compound	symmetry	case	theory	remark	highest optical phonon frequency at Γ [cm⁻¹]
CrMo2Mn6Si3	C2/m, #12	-	SevenNet-l3i5 (machine-learned potential)	without LO-TO splitting	375
TlMgBiI6	P312, #149	-	r2SCAN	without LO-TO splitting	193
BaMoS4	I4_1/a, #88	-	PBEsol	without LO-TO splitting	493
TlCaSbCl6	P312, #149	-	PET-OMat-S (machine-learned potential)	without LO-TO splitting	235
CaCdAs	C2/m, #12	-	PBEsol	without LO-TO splitting	207
Mo2Ti2S3Te5	P3m1, #156	-	rVV10	without LO-TO splitting	364
Cs2Li2NiPdSe4	Pmm2, #25	-	PBEsol	without LO-TO splitting	365
V2PtNi3	P4/mmm, #123	-	HSE06	without LO-TO splitting	293
Ge4Sn3Se2Te5	R3m, #160	-	PET-OMat-S (machine-learned potential)	without LO-TO splitting	177
Nb2CrRh	P4/mmm, #123	-	PET-OMat-S (machine-learned potential)	without LO-TO splitting	263
Y2Cu2O5	P4_2/m, #84	-	r2SCAN	without LO-TO splitting	606
Pd8In2SnPbSb4	Cmmm	-	PBEsol	without LO-TO splitting	189
ScGeIO6	P312	-	PBEsol	without LO-TO splitting	617
C28H14I2N4	P-1, #2	-	PET-MAD-S 1.6+D3(BJ) (machine-learned potential)	doubtful: it relaxed to a cell whose proportions differ from the given one's by over 8%; without LO-TO splitting	3196
Pd4Zn3Ag2	Immm, #71	-	PET-MAD-S 1.6 (machine-learned potential)	without LO-TO splitting	207
Cd3BeS2Te2	Pmm2, #25	-	PET-MAD-S 1.6 (machine-learned potential)	without LO-TO splitting	459
C7H9N	C2/c	at 6 GPa	rVV10	without LO-TO splitting	3139
Sr2CdO2I2	C2/m, #12	-	LDA	without LO-TO splitting	557
Co3Pd5	Pmm2, #25	-	EAM (force field)	without LO-TO splitting	259
TaCu5	C2/m, #12	-	MACE-MPA-0 (machine-learned potential)	without LO-TO splitting	213
Mn2Pt3Al	P4mm, #99	-	PET-OMat-S (machine-learned potential)	without LO-TO splitting	310
TiFeNiGa	F-43m, #216	-	r2SCAN	not the ground state; without LO-TO splitting	270
MgCd2SSe2	Imm2, #44	-	PBEsol	without LO-TO splitting	328
MgCdHg2Te4	R3m, #160	-	PBEsol	without LO-TO splitting	255